PBE+D3(BJ) run on GaS (gallium sulfide), 2D sheet, bilayer, 180° twist, S on top of Ga finished: lattice constant a = 3.605 Å, mean distance to the nearest neighbour = 2.356 Å, height between the outermost atoms = 12.43 Å, spacing of the two layers' centres = 7.762 Å
DFT-PBEsol run on La₂CF (space group R3̄m) finished: lattice constant a = 3.764 Å, lattice constant c = 18.55 Å, density = 6.762 g/cm³, mean distance to the nearest neighbour = 2.634 Å, mean distance from La to its 6 nearest neighbours = 2.668 Å